{"compound": "the reaction SiN(CH3)2* → N(CH3)2* + Si* on Si-terminated C54-TiSi2(111)", "method": "rev-vdW-DF2", "remark": "the surface itself rearranges", "r(N···Si) of the scissile bond in the transition structure [Å]": 2.53, "rigid-slab imaginary frequency at the first-order saddle point, given as a positive number [cm^-1]": 54, "total net Bader charge of the adsorbed species in the TS geometry [e]": -0.77, "ZPE correction to the forward barrier [eV]": -0.02}
{"compound": "the reaction SiF3N(CH3)2* → N(CH3)2* + SiF3* on Si-terminated tetragonal WSi2(112)", "method": "rev-vdW-DF2", "r(N···Si) of the scissile bond in the transition structure [Å]": 1.92, "rigid-slab imaginary frequency at the first-order saddle point, given as a positive number [cm^-1]": 86, "total net Bader charge of the adsorbed species in the TS geometry [e]": -0.37, "ZPE correction to the forward barrier [eV]": -0.01}
{"compound": "dissociation of SiClN(C(CH3)(NCH3))(CH3)* into Me-amd* and SiCl* on the Ni-terminated δ-Ni2Si(100) surface (axes b < a < c)", "system": "Me-amd: N,N'-dimethylacetamidinate", "method": "rev-vdW-DF2", "r(N···Si) of the scissile bond in the transition structure [Å]": 2.82, "rigid-slab imaginary frequency at the first-order saddle point, given as a positive number [cm^-1]": 113, "total net Bader charge of the adsorbed species in the TS geometry [e]": -0.06, "ZPE correction to the forward barrier [eV]": -0.01}
{"compound": "the reaction SiH2N(CH3)2* → N(CH3)2* + SiH2* on W(110)", "method": "rev-vdW-DF2", "r(N···Si) of the scissile bond in the transition structure [Å]": 2.64, "rigid-slab imaginary frequency at the first-order saddle point, given as a positive number [cm^-1]": 82, "total net Bader charge of the adsorbed species in the TS geometry [e]": -0.69, "ZPE correction to the forward barrier [eV]": -0.07}
{"compound": "the reaction SiIN(CH3)2* → N(CH3)2* + SiI* on Si-terminated tetragonal MoSi2(112)", "method": "rev-vdW-DF2", "r(N···Si) of the scissile bond in the transition structure [Å]": 2.43, "rigid-slab imaginary frequency at the first-order saddle point, given as a positive number [cm^-1]": 44, "total net Bader charge of the adsorbed species in the TS geometry [e]": -0.73, "ZPE correction to the forward barrier [eV]": -0.04}
{"compound": "the reaction SiClN(C(CH3)(NCH3))(CH3)* → Me-amd* + SiCl* on Si-terminated CoSi2(111)", "system": "Me-amd: N,N'-dimethylacetamidinate", "method": "rev-vdW-DF2", "r(N···Si) of the scissile bond in the transition structure [Å]": 2.83, "rigid-slab imaginary frequency at the first-order saddle point, given as a positive number [cm^-1]": 8, "total net Bader charge of the adsorbed species in the TS geometry [e]": -0.57, "ZPE correction to the forward barrier [eV]": -0.03}
{"compound": "SiF2N(CH3)2* → N(CH3)2* + SiF2* on Si-terminated IrSi(011) (lattice parameters b < a < c)", "method": "rev-vdW-DF2", "r(N···Si) of the scissile bond in the transition structure [Å]": 2.73, "rigid-slab imaginary frequency at the first-order saddle point, given as a positive number [cm^-1]": 101, "total net Bader charge of the adsorbed species in the TS geometry [e]": -0.09, "ZPE correction to the forward barrier [eV]": -0.06}
{"compound": "elementary step SiClN(CH3)2* → N(CH3)2* + SiCl* over silicon-terminated ZrSi2(021) indexed with c < a < b", "method": "rev-vdW-DF2", "r(N···Si) of the scissile bond in the transition structure [Å]": 2.61, "rigid-slab imaginary frequency at the first-order saddle point, given as a positive number [cm^-1]": 189, "total net Bader charge of the adsorbed species in the TS geometry [e]": -0.76, "ZPE correction to the forward barrier [eV]": -0.05}
{"compound": "SiF3N(CH3)2* decomposition to N(CH3)2* + SiF3* on an Si-terminated MnP-type RhSi(011) slab with axes labelled so that b < a < c", "method": "rev-vdW-DF2", "r(N···Si) of the scissile bond in the transition structure [Å]": 1.88, "rigid-slab imaginary frequency at the first-order saddle point, given as a positive number [cm^-1]": 64, "total net Bader charge of the adsorbed species in the TS geometry [e]": -0.35, "ZPE correction to the forward barrier [eV]": -0.02}
{"compound": "the reaction SiN(CH3)2* → N(CH3)2* + Si* on Mo(321)", "method": "rev-vdW-DF2", "r(N···Si) of the scissile bond in the transition structure [Å]": 2.37, "rigid-slab imaginary frequency at the first-order saddle point, given as a positive number [cm^-1]": 227, "total net Bader charge of the adsorbed species in the TS geometry [e]": -0.61, "ZPE correction to the forward barrier [eV]": -0.05}
{"compound": "splitting of adsorbed SiH3N(C(CH3)(NCH3))(CH3) into surface-bound SiH3 and N,N'-dimethylacetamidinate fragments on the (10-15) face of ruthenium", "system": "Me-amd: N,N'-dimethylacetamidinate", "method": "rev-vdW-DF2", "remark": "it probably has a faster way to split; further bonds break past the saddle", "r(N···Si) of the scissile bond in the transition structure [Å]": 2.69, "rigid-slab imaginary frequency at the first-order saddle point, given as a positive number [cm^-1]": 254, "total net Bader charge of the adsorbed species in the TS geometry [e]": -0.49, "ZPE correction to the forward barrier [eV]": -0.08}
{"compound": "decomposition of adsorbed SiH3N(C(CH3)(NCH3))(CH3) to adsorbed N,N'-dimethylacetamidinate and adsorbed SiH3 over the Ni/Si-terminated (111) surface of NiSi", "system": "Me-amd: N,N'-dimethylacetamidinate", "method": "rev-vdW-DF2", "remark": "it probably has a faster way to split", "r(N···Si) of the scissile bond in the transition structure [Å]": 2.19, "rigid-slab imaginary frequency at the first-order saddle point, given as a positive number [cm^-1]": 233, "total net Bader charge of the adsorbed species in the TS geometry [e]": -1.60, "ZPE correction to the forward barrier [eV]": -0.05}